Simulation summary

When a slab model of the (001) surface of Sc2GaSn3 (about 8 Å thick, orientation given in the ordered crystal's axes, with germanium in place of the outermost tin) is calculated with hybrid DFT (HSE06), the calculated band gap is 0.00 eV. We ran r2SCAN+D3(BJ) on a neutral Ge vacancy defect in GeSiC2 (R3m) (simulation box of 28 atoms) and found that its M_tot per cell is 2 Bohr magnetons and its maximum spin magnetic moment on a single atom is 0.227 Bohr magnetons. We ran DFT (LDA) on a neutral monovacancy (site 2 of 2) in dhcp Al (36-atom host supercell, chemical potentials taken from the elemental phases) (remark: doubtful: it includes the strain energy of another functional's geometry) and found that its E_form is 0.79 eV. We ran DFT (r2SCAN) on Zr6In2N (111) (Fm-3m) (15.4 Å thick layer) and found that its density of electronic states g(E) within roughly 0.2 eV on either side of the Fermi level is 1.200 states/eV per atom. When the (101) surface of CaLa2Cu2O6 (I4/mmm) (11.1 Å film) is calculated with DFT-PBEsol, the vacuum work function is 4.27 eV. When K4InCl5 (I4/m) is calculated with HSE12s, the calculated band gap is 4.03 eV. When HfTe4 (P4/mcc) is calculated with PET-OMat-S (machine-learned potential), the volume per atom is 33.2 Å³ per atom. We ran DFT (r2SCAN) on TaPt2Ni (100) (Pmmn) (6.6 Å thick layer) and found that its density of electronic states g(E) within roughly 0.2 eV on either side of the Fermi level is 0.428 states/eV per atom. We ran DFT-PBEsol on Ti3Rh6FeCo2 (C2/m) (remark: not the ground state) and found that its average nearest-neighbor distance around Co (CN = 12) is 2.635 angstrom and its average nearest-neighbor distance around Fe (CN = 12) is 2.650 angstrom. When a Mg-on-In substitution (site 5 of 5) in In5Al2N3As4 (R3m) (1 out of 15) is calculated with DFT (r2SCAN), the density of electronic states g(E) within roughly 0.4 eV on either side of the Fermi level is 0.089 states/eV per atom. We ran DFT (r2SCAN) on an Au-on-Cu substitution in MgCu4In (F-43m) (1 out of 16) and found that its unit cell dimension a is 7.040 angstrom, its doped-site bond distance d_avg, averaged over the 6 nearest neighbours is 2.586 angstrom and its ΔV_atom/V_atom is 2.296 %. When Mg2HgZnS4 (P3m1) is calculated with PET-MAD-S 1.6+D3(BJ) (machine-learned potential) (remark: without LO-TO splitting), the highest-frequency Γ mode without LO–TO splitting is 388 cm-1. We ran DFT-PBEsol on ZrTiAs2Te2 (Imm2) (remark: without LO-TO splitting) and found that its highest-frequency Γ mode without LO–TO splitting is 287 cm-1. We ran DFT (r2SCAN) on Ga3AlN2P2 (R3m) and found that its ΔH_f is -0.39 eV atom⁻¹. When Ga2V2O7 (C2/m) is calculated with r2SCAN+rVV10, the ΔH_f is -2.36 eV atom⁻¹. When a Cl-on-C substitution (site 1 of 4) in Hf5ZrC4N2 (P3m1) (1 out of 16) is calculated with DFT (r2SCAN), the energy of substitution is 3.30 eV.